DFT results

Formula  Space group  System  Theory  Remark  Near-Fermi-level density of states (DOS, window half-width ≈ 0.2 eV) [states/eV per atom]
ordered Hf0.5Ti0.5Ni  No. 11  -  mBEEF  -  0.628
Pd7Cu5  No. 12  (100) facet, slab thickness = 7.2 Å  r2SCAN+SOC  doubtful: the cells may differ in a second way, such as a distortion that only some of them made, so their differences needn't come from the stated change  1.298